| compound | case | functional | remark | energy of adsorption, negative when adsorption is favorable [eV] |
|---|---|---|---|---|
| SiH3(NMe2) adsorbed on bare NiO(100) | molecularly adsorbed at 0.73 per nm² | RPBE-D3//r2SCAN+rVV10 | not checked against measurements; no Hubbard U | -1.73 |